Computed values

P-for-Si substitution at a Si dangling bond whose Si is back-bonded to two C and one N, near the nitrided SiO2/4H-SiC(11-20) interface, 0.7 Å into the 4H-SiC from interface 1 by HSE06 (remark: one site in one model; this method missed its lab check) => Et − Ev (+1/0), 4H-SiC 0.58 eV